DFT results

Within HSE06, SrTb₂O₄ [Pnma] (remark: 4f levels left out) is found to have a theoretical min. direct gap of 5.16 eV.
BiSc7In24S48 [R3] was studied in HSE06, where its theoretical bandgap energy equals 1.89 eV.
Sr₄Se₃S [R3̄m] was studied in HSE06, where its theoretical bandgap energy equals 3.09 eV.
AlTeI [Pnma] was studied in the RPA on parting layers (on PBEsol's orbitals, with r²SCAN+rVV10's spacing and relaxation), where its E_exf (RPA) equals 10.8 meV Å⁻².
Cu₁₆Cd₇GeSi₈Se₂₄S₈ [Cm] was studied in r²SCANh, where its ΔH_f equals -0.54 eV per atom.
Within r²SCAN, Sc₁₁Ga₂₀WO₄₈ [P1] is found to have a magnetic moment per atom of 0.04 Bohr magnetons per atom.
the (210) Cd₂Sn₂As₃P surface [C2] was studied in r²SCAN+rVV10, where its E_surf equals 0.75 J/m^2.
Within r²SCAN+rVV10, Al₄B₆O₁₅ [R3] is found to have a theoretical bandgap energy of 6.51 eV.
Within r²SCAN, Hg4SeS3 [P-43m] is found to have an average volume per atom of 26.9 Å³/atom.
Within r²SCAN+rVV10, a neutral vacancy on the copper sublattice (VCu) in Ca₃CuAg [Pmc2₁] (Cu-rich limit) is found to have a defect formation enthalpy ΔH_f of 0.29 eV.
Within GGA-PBEsol, BaLa₃Te₄ [Cmmm] is found to have a magnetic moment per atom of 0.00 Bohr magnetons per atom.
Within r²SCAN, the (103) surface of FeCo3Al2 [P4/mmm] is found to have an E_surf of 2.45 J/m^2.
Within r²SCAN, the (110) B20 RuSi surface is found to have an E_surf of 2.38 J/m^2.
Within G0W0 from r²SCAN, Tl2SeO4 [Pnma] (gap: G0W0, wavelength: 589, thickness: 500) is found to have a theoretical E_g (G0W0, target gap for shifting the spectrum) of 5.49 eV.
A copper interstitial (Cuᵢ) in calcite-type GaBO₃ was studied in r²SCAN, against HSE06's band edges, where its donor ionisation energy (E_C − E_D) equals 1.58 eV, its depth of the defect's deepest level from the nearer band edge equals 1.98 eV and its acceptor level above the VBM equals 5.44 eV.
Zr₃C₂H [P3̄m1] was studied in r²SCAN, where its average volume per atom equals 13.0 Å³/atom.